We ran DD-PBE0 on HSE06 geometries on Be on Al's site next to a vacancy of Al in wurtzite AlN [P63mc] (charge -1, spin 3/2, about Cs symmetry, nucleus: N with 3 Al at 1.87 Å, 3.44 Å from the atom with the most spin) (remark: a state with opposed spins is lower; the ground state is unsure) and found that its isotropic ¹⁴N hfcc is 9.75 MHz, its dipolar hyperfine coupling T of ¹⁴N (A∥ = A_iso + 2T) is 11.7 MHz, its ¹⁴N nuclear quadrupole coupling constant is 5.20 MHz and its site spin magnetisation (Voronoi-cell integration) is 0.770 electrons.